{"formula": "Sc5Ag3", "sg": "P63/mcm, hexagonal", "xc": "r²SCAN", "DOS at the Fermi level [per eV per atom]": 1.31}